Simulation summary

At the r2SCAN+U level, trigonal Cs1 F6 Fe1 Pd1 (space group P312) shows an electric field gradient V_zz at F of 6.94 ×10²¹ V/m² and an EFG asymmetry parameter η at the F site of 0.97.